Simulation summary

1. pristine Pt(111), one impact of a neutral 6.8 eV Xe atom, incident axis tilted 45° from the surface normal, two top-layer Pt atoms 1.63 and 1.95 Å off axis, slab T = 0 K: r2SCAN molecular dynamics (remark: one trajectory, not a mean) d_max(Xe) below the top atom of the target (negative above it) -1.75 Å, minimum over time of the distance from the projectile to the nearest Pt atom 2.30 Å, energy of the most energetic Pt recoil in the target 0.77 eV